First-principles data

When RhB2 (No. 59) is calculated with DFT (r2SCAN), the density of electronic states g(E) within roughly 0.2 eV on either side of the Fermi level is 0.446 states/eV per atom.
When Ag2La2ON3 (No. 6) is calculated with hybrid DFT (HSE06), the density of electronic states g(E) within roughly 0.2 eV on either side of the Fermi level is 0.116 states/eV per atom, the polycrystalline shear modulus in the Voigt-Reuss-Hill approximation is 45.49 GPa, the E_Hill is 116.5 GPa, the Voigt-Reuss-Hill Poisson ratio ν_VRH is 0.280, the aggregate compressional wave velocity VP is 4.465 km/s and the polycrystalline shear wave velocity is 2.469 km/s.
When Ti2C (dititanium carbide) (No. 136) is calculated with SCAN, the density of electronic states g(E) within roughly 0.2 eV on either side of the Fermi level is 0.616 states/eV per atom.
When SrRu2BGe2 (P4/mmm) is calculated with vdW-DF-C09, the density of electronic states g(E) within roughly 0.2 eV on either side of the Fermi level is 0.359 states/eV per atom.
When LaPdMnGe2 (No. 119) (under an applied pressure of 10 GPa) is calculated with BEEF-vdW, the density of electronic states g(E) within roughly 0.2 eV on either side of the Fermi level is 0.483 states/eV per atom, the degree of spin polarisation around EF is -1.82 % and the largest on-site spin moment is 3.370 Bohr magnetons.
We ran DFT (r2SCAN) on KIrS2 (No. 166) and found that its density of electronic states g(E) within roughly 0.2 eV on either side of the Fermi level is 0.183 states/eV per atom and its Fermi-surface average of vF is 2.103 10⁵ m/s.
When CaCrMnP2 (No. 119) ((100) biaxial strain, ε = +3%) is calculated with BLYP, the density of electronic states g(E) within roughly 0.2 eV on either side of the Fermi level is 0.596 states/eV per atom, the degree of spin polarisation around EF is -10.78 % and the largest on-site spin moment is 1.702 Bohr magnetons.
We ran DFT-LDA on AgInSe2 (silver indium diselenide) (No. 166) (+1.5% [1-100] uniaxial strain, lateral dimensions fixed) and found that its density of electronic states g(E) within roughly 0.2 eV on either side of the Fermi level is 0.357 states/eV per atom, its Fermi-surface average of vF is 4.143 10⁵ m/s, its strain energy is 1.777 meV per atom and its tension-positive uniaxial stress is 1.769 GPa.
We ran vdW-DF3-opt1 on LaScAl2 (No. 225) (in the unit cell of LaScZn2) and found that its density of electronic states g(E) within roughly 0.2 eV on either side of the Fermi level is 0.394 states/eV per atom and its Fermi-surface average of vF is 4.301 10⁵ m/s.
We ran DFT (r2SCAN) on HfB (hafnium monoboride) (No. 63) and found that its density of electronic states g(E) within roughly 0.2 eV on either side of the Fermi level is 0.425 states/eV per atom, its Fermi-surface average of vF is 5.141 10⁵ m/s, its direction-averaged Drude plasma frequency is 5.098 eV and its orientationally averaged ρλ figure of merit is 11.34 10⁻¹⁶ Ω m².
When ZrGe (zirconium monogermanide) (No. 225) is calculated with OFR2, the density of electronic states g(E) within roughly 0.2 eV on either side of the Fermi level is 0.234 states/eV per atom and the Fermi-surface average of vF is 4.814 10⁵ m/s.
We ran AM05 on Nb6IrAl (No. 200) and found that its density of electronic states g(E) within roughly 0.2 eV on either side of the Fermi level is 0.921 states/eV per atom.
When BaZnGe (No. 194) (in the unit cell of CaZnGe) is calculated with BEEF-vdW, the density of electronic states g(E) within roughly 0.2 eV on either side of the Fermi level is 0.152 states/eV per atom.
When Ti2MoPd (No. 123) is calculated with revTPSS, the density of electronic states g(E) within roughly 0.2 eV on either side of the Fermi level is 0.700 states/eV per atom and the Fermi-surface average of vF is 3.284 10⁵ m/s.
We ran AM05 on Zr2TiAuN (No. 123) (in the unit cell of Zr2VAuN) and found that its density of electronic states g(E) within roughly 0.2 eV on either side of the Fermi level is 0.906 states/eV per atom, its degree of spin polarisation around EF is -6.57 % and its largest on-site spin moment is 0.209 Bohr magnetons.
We ran DFT (r2SCAN) on Nb2Ti2CN3 (No. 6) and found that its density of electronic states g(E) within roughly 0.2 eV on either side of the Fermi level is 0.644 states/eV per atom.
We ran LAK on VMnGa (No. 107) (uniaxial strain ε = +0.75% along [001]) and found that its density of electronic states g(E) within roughly 0.2 eV on either side of the Fermi level is 0.913 states/eV per atom, its Fermi-surface average of vF is 2.569 10⁵ m/s, its strain energy is 0.350 meV per atom and its tension-positive uniaxial stress is 1.444 GPa.
When Rh3Pt (No. 139) is calculated with DFT (PBEsol), the density of electronic states g(E) within roughly 0.2 eV on either side of the Fermi level is 1.449 states/eV per atom, the Fermi-surface average of vF is 4.290 10⁵ m/s, the direction-averaged Drude plasma frequency is 8.961 eV, the intraband plasma energy for polarisation parallel to the basal plane is 9.137 eV, the ħω_p,c is 8.598 eV and the orientationally averaged ρλ figure of merit is 3.527 10⁻¹⁶ Ω m².
When ScTaC2 (No. 166) (in the unit cell of YTaC2) is calculated with DFT (PBEsol), the density of electronic states g(E) within roughly 0.2 eV on either side of the Fermi level is 0.158 states/eV per atom, the Fermi-surface average of vF is 6.094 10⁵ m/s, the direction-averaged Drude plasma frequency is 3.534 eV, the intraband plasma energy for polarisation parallel to the basal plane is 3.656 eV, the ħω_p,c is 3.275 eV and the orientationally averaged ρλ figure of merit is 25.59 10⁻¹⁶ Ω m².
We ran DFT-LDA on GaBNSb (P3m1) (+2.4% biaxial strain in the (0001) plane) and found that its density of electronic states g(E) within roughly 0.2 eV on either side of the Fermi level is 0.134 states/eV per atom, its strain energy is 14.64 meV per atom and its average in-plane stress (tensile positive) is 6.472 GPa.
When CaCuF6 (No. 148) ((0001) biaxial strain, ε = -0.8%) is calculated with DFT (PBEsol) (remark: doubtful: the average over energy may be far from the value at the Fermi level itself, and can even change the other way), the density of electronic states g(E) within roughly 0.2 eV on either side of the Fermi level is 0.656 states/eV per atom.
When TaPt2SSe5 (No. 156) is calculated with OFR2, the density of electronic states g(E) within roughly 0.2 eV on either side of the Fermi level is 0.256 states/eV per atom.
We ran DFT-LDA on OsCu5 (No. 65) and found that its density of electronic states g(E) within roughly 0.2 eV on either side of the Fermi level is 0.708 states/eV per atom.
We ran vdW-DF-cx on Ti3Sn (Pm-3m) (-0.5% uniaxial strain along [111]) and found that its density of electronic states g(E) within roughly 0.2 eV on either side of the Fermi level is 1.469 states/eV per atom, its strain energy is 0.397 meV per atom and its tension-positive uniaxial stress is -1.123 GPa.
When Mo2AlRh (Cmmm) is calculated with LDA (VWN) (remark: doubtful), the density of electronic states g(E) within roughly 0.2 eV on either side of the Fermi level is 0.695 states/eV per atom and the Fermi-surface average of vF is 4.452 10⁵ m/s.
When W3NbC4 (No. 38) is calculated with DFT (r2SCAN), the density of electronic states g(E) within roughly 0.2 eV on either side of the Fermi level is 0.380 states/eV per atom.
We ran DFT-LDA on TiB (titanium monoboride) (No. 63) and found that its density of electronic states g(E) within roughly 0.2 eV on either side of the Fermi level is 0.546 states/eV per atom and its Fermi-surface average of vF is 3.598 10⁵ m/s.
We ran HISS on Sr2Au3Ge (No. 166) ((0001) biaxial strain, ε = +0.75%) and found that its density of electronic states g(E) within roughly 0.2 eV on either side of the Fermi level is 0.403 states/eV per atom, its strain energy is 0.642 meV per atom and its average in-plane stress (tensile positive) is 0.645 GPa.
When Ge2Sn4SiC (Amm2) is calculated with MS0, the density of electronic states g(E) within roughly 0.2 eV on either side of the Fermi level is 0.160 states/eV per atom.
When MnIrO3 (No. 148) is calculated with vdW-DF-cx (remark: not the ground state), the density of electronic states g(E) within roughly 0.2 eV on either side of the Fermi level is 0.830 states/eV per atom and the largest on-site spin moment is 3.843 Bohr magnetons.
We ran hybrid DFT (HSE06) on RuSi2 (P4/mmm) and found that its density of electronic states g(E) within roughly 0.2 eV on either side of the Fermi level is 0.229 states/eV per atom and its Fermi-surface average of vF is 4.231 10⁵ m/s.
When NbRu2Ga (No. 225) (in the unit cell of VRu2Ga) is calculated with SCAN, the density of electronic states g(E) within roughly 0.2 eV on either side of the Fermi level is 0.046 states/eV per atom.